Computed values

DFT (r2SCAN) predicts that LiAl3GeSb2 (Imm2, No. 44) (temperature: 300, carriers: holes, doping: 19) has a p-type power factor anisotropy at 300 K (AMSET, best-axis peak over worst-axis value at the same doping) of 1.3, a p-type zT_max at 300 K for an assumed κ_lat of 0.37, a valence-band deformation potential of 3.1 eV, an ε∞ used in AMSET of 11.6 and a low-frequency dielectric constant used as input to AMSET of 13.7.